Computed values

[HSE06] GaTaO4 (space group P21212): volume = 10.8 Å³/atom